Calculated properties

[PBEsol ΔSCF on r²SCAN+rVV10 geometries] Ge(100)-2×1 surface saturated with H–Ge–Ge–OH dimers, all oriented the same way within a row, surface Ge atom (bonded to H and 2 Ge, and to C of the adsorbate; 1.5 Å below the adsorbate-free surface's top heavy atom) beside reacted C2H4 (inserted into a surface Ge-Ge bond), coverage 0.78 per nm² (remark: a 3p hole stands in for the 3d one; other products may be lower): Ge 3d5/2 BE (vs. E_vac of the adsorbate-free surface, one-point calibration to experiment) = 34.08 eV, binding energy offset of the germanium 3d5/2 photoemission peak from the substrate's own peak = 0.21 eV